According to LAK + Landauer transport, Sn in fcc Ir (at the Σ3 (111)[1-10] coherent twin STGB) (dopant on Ir site, 5.21 dopant atoms/nm²) (remark: the same calculation in r2SCAN missed its lab check on pure metals' clean boundaries; may not be converged) has an excess specific resistance relative to the clean boundary of 0.476 fΩ m², an area-normalized resistance of 0.576 fΩ m², an average probability of electron reflection of 51.7 % and a specific Landauer conductance (per unit area) of 0.8982 ×10¹⁵ S/m². At the HSE level, a substitutional As impurity at the Se site in zinc-blende ZnSe (F-43m, No. 216) (total magnetic moment 0 μB for q = +1 and 1 μB for q = 0) (remark: such values missed their lab check) shows an energy released on relaxing charge state 0 from the equilibrium geometry of charge state +1 to its own of 2.34 eV. According to r²SCAN, a C vacancy near the interface of nitrided SiO2 on the polar faces of 4H-SiC (0.8 Å into the 4H-SiC from interface 2, the C face, (000-1), of 4H-SiC against nitrided SiO2, at a site bonded to 1 O + 3 Si) (remark: one site in one model; the defect moves or rebonds away from this site; the same calculation in HSE06 missed its lab check) has an ε(+2/0) − E<sub>VBM</sub>, 4H-SiC of 0.43 eV. According to rev-vdW-DF2, an ordered monolayer of the alcohol C10H5F17O (R-OH → RO* + H*, R = 1H,1H,2H,2H-perfluorodecyl, H* on a surface anion) on bare m-ZrO<sub>2</sub>(-111) surface (remark: this kind of calculation missed its lab check; at one density or more, protons moved, so the layer isn't quite the equation's product) has an optimal packing density in terms of energy per molecule, comparing 2.25 and 3.38 of 2.25 molecules/nm².